Calculated properties

formula & system & method & remark & result \\
\hline
interface-adjacent O vacancy for o-HfO$_2$(100) on a-SiO$_2$ & 1.8 Å inside o-HfO$_2$ from interface #1, site with 3 Hf neighbours & HSE & one site in one model; this method missed its lab check & 177Hf isotropic hyperfine interaction at the main spin-bearing atom, charge state -1 75.3 MHz \\
an O vacancy near the interface of amorphous HfO2 on monolayer MoS2 & 3.0 Å into the amorphous HfO2 from interface 2, at a site bonded to 4 Hf & HSE06+D3(BJ) & one site in one model; this method missed its lab check & 177Hf isotropic hyperfine interaction at the main spin-bearing atom, charge state +1 109.9 MHz \\
oxygen vacancy near the interface of (0001)-oriented GaN with HfO$_2$ & interface 1, GaN (0001) (Ga face)/amorphous HfO$_2$, d = 3.0 Å into the HfO$_2$, site bonded to 3 Hf atoms & HSE & one site in one model; the defect moves or rebonds away from this site; this method missed its lab check & 177Hf isotropic hyperfine interaction at the main spin-bearing atom, charge state +1 17.1 MHz \\